First-principles data

We ran PBEsol on HfAu (P4/nmm, #129) and found that its modulus of rigidity is 69 GPa and its Young's modulus (Y) is 180 GPa.
When GdY3V4O16 (C222, #21) is calculated with r2SCAN+U, the modulus of rigidity is 52 GPa and the Young's modulus (Y) is 138 GPa.
When Sc5S7 (C2/m, #12) is calculated with PBEsol, the modulus of rigidity is 48 GPa and the Young's modulus (Y) is 123 GPa.
We ran r2SCAN on ordered InAs0.25P0.75 (I-42m, #121) and found that its modulus of rigidity is 33 GPa and its Young's modulus (Y) is 85 GPa.
We ran r2SCAN on Mg3V2O8 (R-3m) and found that its modulus of rigidity is 71 GPa and its Young's modulus (Y) is 179 GPa.
When MgRh2Sn (Fm-3m, #225) is calculated with r2SCAN, the modulus of rigidity is 66 GPa and the Young's modulus (Y) is 175 GPa.
When Th2N2Te (I4/mmm, #139) is calculated with r2SCAN, the modulus of rigidity is 41 GPa and the Young's modulus (Y) is 107 GPa.
We ran r2SCAN on ScNi2Si2 (I4/mmm, #139) and found that its modulus of rigidity is 68 GPa and its Young's modulus (Y) is 178 GPa.
We ran r2SCAN on Mg3Cu4Al2 (C2/m, #12) and found that its modulus of rigidity is 69 GPa and its Young's modulus (Y) is 166 GPa.
When Sc4O4SeS2 (Amm2, #38) is calculated with r2SCAN, the modulus of rigidity is 52 GPa and the Young's modulus (Y) is 136 GPa.
We ran r2SCAN+U on Cu6Mn9O20 (P-1, #2) and found that its modulus of rigidity is 56 GPa and its Young's modulus (Y) is 151 GPa.
When Ba2CuO3 (Immm, #71) is calculated with r2SCAN+rVV10, the modulus of rigidity is 42 GPa and the Young's modulus (Y) is 110 GPa.
When TeF4 (P212121) is calculated with r2SCAN+D4, the modulus of rigidity is 10 GPa and the Young's modulus (Y) is 25 GPa.
We ran r2SCAN on holmium orthoferrite (HoFeO3) and found that its modulus of rigidity is 90 GPa and its Young's modulus (Y) is 234 GPa.
We ran r2SCAN+rVV10 on Tm5Pt2 (C2/c, #15) and found that its modulus of rigidity is 21 GPa and its Young's modulus (Y) is 57 GPa.
When zinc-blende BePo (F-43m, #216) is calculated with r2SCAN+rVV10, the modulus of rigidity is 35 GPa and the Young's modulus (Y) is 86 GPa.
We ran r2SCAN on Ta4MoFe (P4/mmm, #123) and found that its modulus of rigidity is 85 GPa and its Young's modulus (Y) is 225 GPa.
When NbIn (P4/mmm, #123) is calculated with r2SCAN, the modulus of rigidity is 40 GPa and the Young's modulus (Y) is 109 GPa.
We ran r2SCAN+rVV10 on Nb3Al2 (P4/mbm) and found that its modulus of rigidity is 106 GPa and its Young's modulus (Y) is 263 GPa.
We ran r2SCAN on CrB-type NbB (Cmcm) and found that its modulus of rigidity is 210 GPa and its Young's modulus (Y) is 502 GPa.
When PbHf(BO3)2 (R-3, #148) is calculated with r2SCAN, the modulus of rigidity is 50 GPa and the Young's modulus (Y) is 130 GPa.
When In3AsSe2 (I4/mmm, #139) is calculated with r2SCAN+rVV10, the modulus of rigidity is 32 GPa and the Young's modulus (Y) is 82 GPa.
When Ca2In2S5 (Pnma) is calculated with r2SCAN, the modulus of rigidity is 28 GPa and the Young's modulus (Y) is 72 GPa.
When ScTe (Fm-3m, #225) is calculated with r2SCAN, the modulus of rigidity is 33 GPa and the Young's modulus (Y) is 84 GPa.
When Er4O4S3 (Amm2, #38) is calculated with r2SCAN, the modulus of rigidity is 53 GPa and the Young's modulus (Y) is 136 GPa.
When ordered Ga0.75Al0.25P (P-43m, #215) is calculated with r2SCAN+rVV10, the modulus of rigidity is 56 GPa and the Young's modulus (Y) is 139 GPa.
We ran r2SCAN+rVV10 on LaIrIn4 (Cmcm, #63) and found that its modulus of rigidity is 36 GPa and its Young's modulus (Y) is 94 GPa.
When ScCoNiSi3 (I4/mmm, #139) is calculated with r2SCAN, the modulus of rigidity is 93 GPa and the Young's modulus (Y) is 233 GPa.
When ZrGe2O6 (P-31m, #162) is calculated with r2SCAN, the modulus of rigidity is 127 GPa and the Young's modulus (Y) is 322 GPa.
We ran r2SCAN+U on Cu2Zn3Sb4O16 (P1) and found that its modulus of rigidity is 34 GPa and its Young's modulus (Y) is 86 GPa.
When Co2Si-type Pd2Sn is calculated with r2SCAN, the modulus of rigidity is 22 GPa and the Young's modulus (Y) is 63 GPa.
We ran r2SCAN on Sr2P2S6 (P21/c, #14) and found that its modulus of rigidity is 17 GPa and its Young's modulus (Y) is 43 GPa.